First-principles data

[ωB97X-D3(BJ)] gaseous Ge(OEt)3⁺, singlet, cation of: triethoxogermanium: centre-to-ligand Ge–O distance = 1.695 angstrom, O–Ge–O angle = 120 °
[r2SCAN + T-matrix and Boltzmann transport] In1 P1, tin on the indium site, charge +1, no free-carrier scattering, 1e20 defects/cm³ (remark: this method missed its lab check on dopants that give free carriers; the defect's scattering is probably a little low): lattice thermal conductivity at 300 K with defect scattering from force-constant changes only = 51.9 W/m·K
[r2SCAN-D4//ωB97X-D3(BJ)] ion-pair production in the gas phase (e + CrBr₃ → CrBr₂⁺ + Br⁻ + e) (remark: not checked against measurements): E_th (thermochemical, 0 K) = 8.36 eV
[r2SCAN ΔSCF] amorphous indium gallium zinc oxide with an atomic ratio of In:Ga:Zn = 3:1:1, metal with a share of the trapped electrons at an O vacancy holding one H (charge -1; with two electrons trapped on metals) (remark: not checked against measurements; a learned potential made the glass; most sites may ionize in a larger cell; some sites include a lasting rearrangement of the glass; most sites are probably less stable than at charge +1): Ga 2p XPS BE shift variability between sites where the probed atom is Ga (1 SD, n = 5) = 0.29 eV, In 3d XPS BE shift variability between sites where the probed atom is In (1 SD, n = 10) = 0.27 eV
[HSE06-D3//r2SCAN+rVV10] adsorbed NH₃ on a bare β-Ga₂O₃ (010) surface, coverage 0.73 per nm², intact (remark: the surface is metastable, as it has a lower form): E_ad (negative values indicate attraction to the surface) = -1.96 eV
[transition-state theory on r2SCAN+rVV10] amorphous SiO₂ film surface with an areal OH density of 4.1/nm², tetrakis(dimethylamido)titanium adsorbed on a full inhibitor layer of acetic acid (bound by AcOH + OH* → C2H3O2* + H2O; 3.4 per nm²), 1.45 nm² cell (remark: not checked against measurements; one patch of a glass that a learned potential made; the slab has a lower form; with estimated vibrations): Arrhenius parameter E_a of molecular desorption at 250 °C = 0.62 eV, log10(ν_des / s⁻¹) for desorption of the intact molecule at 250 °C = 18.8, base-10 logarithm of the rate constant for desorption of the intact molecule in s⁻¹ at 150 °C = 11.4, base-10 logarithm of the rate constant for desorption of the intact molecule in s⁻¹ at 250 °C = 12.9
[DFT (r2SCAN)] tetragonal Mo1 Si2 [No. 139], C11b structure, in uniaxial strain normal to (100), lateral lattice held (remark: past the first instability in r2SCAN): interatomic distance for the most elongated Si–Si neighbor pair under 18% tensile strain = 2.831 angstrom, interatomic distance for the most elongated Si–Si neighbor pair under 21% tensile strain = 2.870 angstrom, interatomic distance for the most elongated Si–Si neighbor pair under 24% tensile strain = 2.910 angstrom
[RPBE] Ag [Fm-3m], Mo on Ag's site: site-projected magnetic moment at the solute, μ_solute = 2.8 Bohr magnetons, difference in total spin moment between the defective and perfect supercells, M(defect) − M(perfect) = 3.4 Bohr magnetons
[rev-vdW-DF2] adlayer of atomic Si on Si-terminated ZrSi2(021) (axes c < a < b), 0.92 nm² cell (remark: not checked against measurements): mean reaction energy per adsorbate for forming the adlayer from SiH₄(g) and H₂(g), at 1.1 nm⁻² = -0.44 eV, mean reaction energy per adsorbate for forming the adlayer from SiH₄(g) and H₂(g), at 6.6 nm⁻² = -0.42 eV, mean reaction energy per adsorbate for forming the adlayer from SiH₄(g) and H₂(g), at 10.9 nm⁻² = -0.27 eV, mean reaction energy per adsorbate for forming the adlayer from SiH₄(g) and H₂(g), at 15.3 nm⁻² = -0.20 eV, mean reaction energy per adsorbate for forming the adlayer from SiH₄(g) and H₂(g), at 16.4 nm⁻² = -0.21 eV, mean reaction energy per adsorbate for forming the adlayer from SiH₄(g) and H₂(g), at 17.5 nm⁻² = -0.08 eV
[PBEsol + Boltzmann transport with a constant mean free path] LiPdH [P4/mmm], r2SCAN structure (remark: the same calculation in r2SCAN missed its lab check): apparent carrier conc. n_Hall at 295 K (from magnitude of avg. R_H) = 6.75 ×10²² cm⁻³, Hall mobility per nm of mean free path at 295 K = 0.631 cm² V⁻¹ s⁻¹
[r2SCAN+rVV10] monoclinic (P21/c) Hf0.5Zr0.5O2 with Sc on 6.25% of the cation sites and W on 3.12% of the cation sites, stress-free, one quasi-random Zr15Hf14Sc2WO64 cell: ⟨Z*⟩ of Sc = 3.98 e, ⟨Z*⟩ of Hf = 5.21 e, ⟨Z*⟩ of Zr = 5.27 e, ⟨Z*⟩ of W = 6.68 e, ⟨Z*⟩ of O = -2.60 e
[DFT (r2SCAN)] zinc-blende Ge₀.₅Si₀.₅, aluminum on the germanium site, ordered model, charge -1: distance between Al and its 4 nearest Si neighbours = 2.42 angstrom, longitudinal force constant Φ_L(Al–Si) for the 4 Si atoms nearest to Al = 7.5 eV/Å²